## zinc-blende InP (space group F-43m)
r2SCAN+rVV10 with independent particles and HSE06's gap, where absorption reaches 1 per μm results
photon energy at which absorption reaches 1 per μm: 1.46 eV

## Ba12Ir2Au5 (space group Pm, #6)
r2SCAN meta-GGA results
magnetic moment: 0.00 μB/atom

## Y2InN (space group P63/mmc)
r2SCAN meta-GGA results
bulk modulus: 90 GPa

## Zn3SbI2Cl (space group Pm, #6)
HSE06 with spin-orbit coupling where it matters, averaged at 300 K results
mean hole mass in HSE06: 0.33 mₑ